Simulation summary

Compound & Symmetry & Case & Functional & Result \\
\hline
AlRh & Pm$\bar{3}$m & randomly distributed Ru_Rh substitutional defects, 2.8 defects per 100 lattice sites, i.e. 6% of the Rh sublattice & LDA on PBEsol geometries & g(E$_F$), electronic density of states per atom at the Fermi level 0.20 states/(eV atom) \\
Al$_2$Cu & I4/mcm & anti-site disordering, degree of long-range order η = 0.89, 1 for perfect order, 0 for a random alloy & LDA on PBEsol geometries & g(E$_F$), electronic density of states per atom at the Fermi level 0.33 states/(eV atom); energy per atom relative to the perfect crystal 0.033 eV per atom \\
AlRu & Pm$\bar{3}$m & randomly distributed Cu_Ru substitutional defects, 2.8 defects per 100 lattice sites, i.e. 6% of the Ru sublattice & DFT-PBEsol & g(E$_F$), electronic density of states per atom at the Fermi level 0.74 states/(eV atom) \\